CrNaSe₂(112̄0) (space group R3m), slab thickness = 7.4 Å | PBEsol | workfunction 4.09 eV
CoIrGe₂(110) (space group Fm3̄m), slab thickness = 6.3 Å | optB86b-vdW+SOC (remark: doubtful) | workfunction 4.87 eV
Pd₆Sb₂P(101̄0) (space group P6̄2m), slab thickness = 18.0 Å | HSE06 | workfunction 4.66 eV
PdMoTiZr(110) (space group F4̄3m), slab thickness = 4.5 Å | r²SCAN+SOC | workfunction 4.00 eV
NbGeAs(100) (space group P4/nmm), slab thickness = 10.7 Å | LDA | workfunction 4.70 eV
RuMnScSi₂(100) (space group I4̄m2), slab thickness = 7.7 Å | r2SCAN | workfunction 4.36 eV
TiLaGe(100) (space group P4/nmm), slab thickness = 10.3 Å | HSE12s (remark: doubtful) | workfunction 3.13 eV
WLuO₄(010) (space group P2/c), slab thickness = 16.4 Å | HSE06 | workfunction 3.51 eV
TcUC₂(001) (space group Pnma), slab thickness = 5.5 Å | rVV10+SOC | workfunction 4.94 eV
Ir(0001) (space group P6₃/mmc), slab thickness = 11.1 Å | WC | workfunction 5.69 eV; vs measured: Ir (fcc, Fm-3m): work function 5.27 eV
Sr2Ag (space group Pnma), (001) surface, 11.1 Å film | HISS | workfunction 2.56 eV
NiGe₄(101) (space group P4/nbm), slab thickness = 7.6 Å | r2SCAN | workfunction 4.51 eV
FeMnB₂(010) (space group Amm2), slab thickness = 4.3 Å | r²SCAN+rVV10 | workfunction 4.48 eV
Sc₂C(101̄1) (space group R3̄m), slab thickness = 14.1 Å | HSE06 | workfunction 3.06 eV
AlRu₂W(110) (space group P4/mmm), slab thickness = 4.2 Å | vdW-DF2 | workfunction 4.63 eV
Ag2Sn (space group I4/mmm), (100) surface, 7.3 Å film | r2SCAN | workfunction 4.27 eV
GaPd₂BaSb(100) (space group P4/nmm), slab thickness = 4.6 Å | PBEsol | workfunction 3.17 eV
Pt₂YSi(100) (space group Pnma), slab thickness = 3.6 Å | LDA | workfunction 4.40 eV
CrNb₂ZrC₄(112̄0) (space group R3m), slab thickness = 7.9 Å | r2SCAN (remark: doubtful) | workfunction 3.63 eV
GaPdRu₂Sc₄(112̄0) (space group R3̄m), slab thickness = 4.5 Å | r2SCAN | workfunction 3.38 eV
Cd₂Pr, (101̄0) thin film, with a thickness of about 9 Å | HSE06 | workfunction 4.35 eV
W₂VSi₆(001) (space group C222), slab thickness = 19.3 Å | HISS | workfunction 4.37 eV
TaRh (space group Pmma), (100) surface, 20.4 Å film | r²SCAN-L | workfunction 4.37 eV
Ir₅TiSc₄(110) (space group P4/mmm), slab thickness = 8.7 Å | PBEsol | workfunction 4.26 eV